Computed values

At the r2SCAN level, NaCsSe2 [R-3m] shows a theoretical density of 3.60 g/cm^3, a formation energy with respect to competing phases of 415 meV per atom, an E_coh per atom of 2.39 eV/atom and a total density of states (TDOS) at E_F of 0.55 per eV per atom.